DD-r2SCANH gives monoclinic C<sub>4</sub>H<sub>7</sub>BrINTe<sub>2</sub> (space group Cc, no. 9) (P = 3 GPa) a calculated smallest direct gap of 2.993 eV. hybrid DFT (HSE06) gives rhombohedral ordered Hg<sub>0.5</sub>Zn<sub>0.5</sub>O (space group R-3m, no. 166) (-2.4% (10-10) biaxial strain, out-of-plane dimension fixed) a mean distance to the nearest neighbour of 1.977 Å, a shortest distance from Hg to its first shell of neighbours of 1.940 Å and a longest distance from Hg to its first shell of neighbours of 1.940 Å. rev-vdW-DF2 predicts that TiSn2S2Se4 (space group P3m1) (at 3 GPa) has a volume of 22.0 Å³ per atom. RS-DDH predicts that SiO2 (space group P6322) (-0.8% uniaxial strain along [0001]) has a calculated band gap of 9.94 eV. Experimentally, unstrained SiO2 (phase not stated) has a band gap of 9.0 eV (300 K). DFT (PBEsol) predicts that tetragonal CoFe<sub>4</sub>Ge<sub>2</sub>Ir (space group P-4m2, no. 115) has a volume of 11.8 Å³ per atom. hybrid DFT (HSE06) gives rhombohedral Al<sub>3</sub>Cu<sub>3</sub>Ru (space group R3m, no. 160) (+1% [11-20] uniaxial strain) a calculated band gap of 0.00 eV. DFT (PBEsol) gives orthorhombic O<sub>4</sub>Pb<sub>3</sub>Zn (space group Amm2, no. 38) (remark: doubtful: two programs disagree under PBEsol) a volume of 19.2 Å³ per atom. DFT (r2SCAN) gives tetragonal Na<sub>2</sub>O<sub>4</sub>Te (space group I4/mmm, no. 139) a hole mass (harmonic mean over directions) of 1.830 m_e. hybrid DFT (HSE06) predicts that chalcopyrite MgP<sub>2</sub>Si (-4.5% [110] uniaxial strain) has a mean electron mass of 0.33 electron masses. DFT (PBEsol) gives tetragonal BaHO<sub>2</sub>V (space group P4/mmm, no. 123) (in the SrVO<sub>2</sub>H lattice) a net moment of 0.00 μB per atom. SevenNet-0 (machine-learned potential) gives W4V3 (space group R-3m) an elastic constant C44 of 38.39 GPa, a Poisson's ratio (Hill average) of 0.444, a longitudinal speed of sound in a polycrystal of 4.756 km/s, a transverse speed of sound in a polycrystal of 1.505 km/s and an elastic Debye temperature of 206.5 K. DFT (r2SCAN) predicts that MoMnIrGe (space group F-43m) (-2% uniaxial strain along [001]) (remark: doubtful) has a net moment of 0.52 μB per atom.